DFT results

[SOGGA] hexagonal TiNb₂AlC₂ (P6₃/mmc, no. 194): density of electronic states g(E) within roughly 0.4 eV on either side of the Fermi level = 0.297 states/eV per atom
[PBEsol] orthorhombic CoPd₂ (Pnma, no. 62): density of electronic states g(E) within roughly 0.4 eV on either side of the Fermi level = 1.169 states/eV per atom, spin polarization near E_F = -61.78 %, maximum local spin moment = 1.983 μ_B
[OFR2] orthorhombic BaTl₂O₄ (Cmcm, no. 63), +1.5% uniaxial strain parallel to [001]: density of electronic states g(E) within roughly 0.4 eV on either side of the Fermi level = 0.258 states/eV per atom
[SCAN+rVV10] SiSb2Te4 (R-3m), R-3m order with 20% unlike pairs: density of electronic states g(E) within roughly 0.4 eV on either side of the Fermi level = 0.383 states/eV per atom
[r²SCAN] tetragonal Pt₂B (P4/mmm, no. 123): density of electronic states g(E) within roughly 0.4 eV on either side of the Fermi level = 0.268 states/eV per atom, Hill-averaged shear modulus G_H = 81.89 GPa, aggregate Young's modulus Y (VRH) = 223.3 GPa, Hill-averaged Poisson ratio = 0.364
[WC] rhombohedral SrNi₄O₈ (R3̄m, no. 166): density of electronic states g(E) within roughly 0.4 eV on either side of the Fermi level = 0.589 states/eV per atom, spin polarization near E_F = 27.12 %, maximum local spin moment = 1.225 μ_B
[r²SCAN] monoclinic Au₂Ni₂TeO₆ (C2/m, no. 12), fixed Ag₂Ni₂TeO₆ cell: density of electronic states g(E) within roughly 0.4 eV on either side of the Fermi level = 0.218 states/eV per atom, spin polarization near E_F = 37.38 %, maximum local spin moment = 1.593 μ_B
[r²SCAN] monoclinic CoNiAgSb₄ (C2/m, no. 12): density of electronic states g(E) within roughly 0.4 eV on either side of the Fermi level = 0.511 states/eV per atom
[AM05+SOC] hexagonal LuAu₂ (P6/mmm, no. 191): density of electronic states g(E) within roughly 0.4 eV on either side of the Fermi level = 0.560 states/eV per atom
[BEEF-vdW] monoclinic ordered Al₃Te₃.₅Se₀.₅ (Pm, no. 6), under 0.5 GPa pressure (remark: doubtful: the average over energy may be far from the value at the Fermi level itself, and can even change the other way): density of electronic states g(E) within roughly 0.4 eV on either side of the Fermi level = 0.198 states/eV per atom
[PBEsol] Ti12FeCo3 (C2/m), -3% biaxial strain in the (001) plane, other dimensions held: density of electronic states g(E) within roughly 0.4 eV on either side of the Fermi level = 1.110 states/eV per atom, total energy per atom referenced to zero strain = 30.92 meV atom⁻¹, average in-plane stress (tensile positive) = -11.37 GPa
[rVV10] Ni6TeSe7 (Cm), on the lattice of Pd6TeSe7: density of electronic states g(E) within roughly 0.4 eV on either side of the Fermi level = 0.677 states/eV per atom
[PBEsol] tetragonal Nb₄CoP (P4/mcc, no. 124): density of electronic states g(E) within roughly 0.4 eV on either side of the Fermi level = 0.889 states/eV per atom
[r²SCAN] orthorhombic Ag₂Te₂O₇ (Imma, no. 74), under biaxial strain of +1.5% in the (001) plane, other dimensions fixed (remark: doubtful: the average over energy may be far from the value at the Fermi level itself, and can even change the other way): density of electronic states g(E) within roughly 0.4 eV on either side of the Fermi level = 0.314 states/eV per atom
[r2SCAN+SOC] Sc5HfN5 (C2/m), at 9 GPa: density of electronic states g(E) within roughly 0.4 eV on either side of the Fermi level = 0.265 states/eV per atom
[r²SCAN] triclinic ordered CrSb₀.₂₅P₁.₇₅ (P1, no. 1), under 5 GPa pressure: density of electronic states g(E) within roughly 0.4 eV on either side of the Fermi level = 0.379 states/eV per atom
[r²SCAN] Ta2IrAl3 (P63/mmc): density of electronic states g(E) within roughly 0.4 eV on either side of the Fermi level = 0.486 states/eV per atom
[r²SCAN] cubic PuGe₃ (Pm3̄m, no. 221) (remark: not the ground state): density of electronic states g(E) within roughly 0.4 eV on either side of the Fermi level = 0.702 states/eV per atom, maximum local spin moment = 4.997 μ_B
[PBEsol] trigonal PbTa₅C₃Ge₃ (P3m1, no. 156): density of electronic states g(E) within roughly 0.4 eV on either side of the Fermi level = 0.591 states/eV per atom
[r²SCAN] hexagonal Ni₃AuSn₂ (P6₃/mmc, no. 194), ε_biax = +0.75% in the (0001) plane: density of electronic states g(E) within roughly 0.4 eV on either side of the Fermi level = 0.519 states/eV per atom, total energy per atom referenced to zero strain = 1.502 meV atom⁻¹, average in-plane stress (tensile positive) = 2.042 GPa
[PBEsol] Cr2NiAu (P4/mmm), -1.2% uniaxial strain along [110]: density of electronic states g(E) within roughly 0.4 eV on either side of the Fermi level = 1.046 states/eV per atom, maximum local spin moment = 2.029 μ_B, total energy per atom referenced to zero strain = 1.878 meV atom⁻¹, uniaxial stress (tension positive) = -3.858 GPa
[PBEsol] tetragonal MnNi₅Al (P4/mmm, no. 123) (remark: not the ground state): density of electronic states g(E) within roughly 0.4 eV on either side of the Fermi level = 1.050 states/eV per atom, Hill-averaged shear modulus G_H = 63.53 GPa, aggregate Young's modulus Y (VRH) = 169.2 GPa, maximum local spin moment = 2.655 μ_B, Hill-averaged Poisson ratio = 0.332, speed of sound (longitudinal, polycrystalline) = 5.775 km s⁻¹
[PBEsol] tetragonal MnFe₃Ni₁₂ (P4/mmm, no. 123), +0.5% uniaxial strain parallel to [110]: density of electronic states g(E) within roughly 0.4 eV on either side of the Fermi level = 0.842 states/eV per atom, spin polarization near E_F = -38.54 %, maximum local spin moment = 3.223 μ_B, total energy per atom referenced to zero strain = 0.236 meV atom⁻¹, uniaxial stress (tension positive) = 1.453 GPa
[r²SCAN] orthorhombic ScCoSiC (Pmc2₁, no. 26): density of electronic states g(E) within roughly 0.4 eV on either side of the Fermi level = 0.533 states/eV per atom